Calculated properties

According to r²SCAN+rVV10, a surface Si atom (bonded to 3 O, and to F of the adsorbate; 1.1 Å below the adsorbate-free surface's top heavy atom) beside reacted F2 (split into FHO (with OH from the slab, with no bond to the surface) and F (on Si)) on α-quartz SiO2(0001) with 9.7 geminal silanols per nm² (coverage 0.70 per nm²) (remark: other products may be lower) has a shortest bond length Si-O of 1.61 Å, a longest bond length Si-O of 1.62 Å and a bond length Si-F (to the adsorbate) of 1.58 Å.